Task: estimate the DFT (PBEsol) result for Cd4 Mg1 O5 in Cm, No. 8.
Answer: formation energy per atom -1.34 eV/atom

Q: What does PET-OMat-S+D3(BJ) (machine-learned potential) give for a nanosheet of In2 S1 Se1 in R3m, No. 160 (1 layer thick)?
A: The formation energy per atom is -0.47 eV/atom.

Task: estimate the SCAN result for Ti2WMoSe4Te3S in Pm (remark: doubtful: it includes the strain energy of another functional's geometry).
Answer: formation energy per atom -0.64 eV/atom

Q: What does SevenNet-l3i5 (machine-learned potential) give for Al10 Ga1 In1 N12 in C2/m, No. 12?
A: The formation energy per atom is -0.96 eV/atom.

Task: estimate the DFT-LDA result for Br1 Mo1 P1 in P6$_3$mc, No. 186.
Answer: formation energy per atom -0.44 eV/atom

Task: estimate the DFT (PBEsol) result for Au2 Cd1 Ge2 Na1 in Imm2, No. 44.
Answer: formation energy per atom -0.15 eV/atom

Task: estimate the DFT (PBE) result for O8 Ti3 Zr1 in C222, No. 21.
Answer: formation energy per atom -3.15 eV/atom

Q: What does LAK give for a nanosheet of FePS$_3$ (iron phosphorus trisulfide) (remark: doubtful: it includes the strain energy of another functional's geometry)?
A: The formation energy per atom is -0.36 eV/atom.

Task: estimate the DFT (PBE) result for SnGeSi2O8 in C2.
Answer: formation energy per atom -2.06 eV/atom

Task: estimate the PET-MAD-S 1.6 (machine-learned potential) result for HfZr in P-6m2.
Answer: formation energy per atom 0.00 eV/atom

Q: What does SevenNet-l3i5+D3(BJ) (machine-learned potential) give for Cs2 F6 Na1 Sc1 in Fm$\bar{3}$m, No. 225?
A: The formation energy per atom is -3.43 eV/atom.

Task: estimate the DFT (PBEsol) result for Ge4 Pd7 Pt1 Si4 in Pm, No. 6.
Answer: formation energy per atom -0.58 eV/atom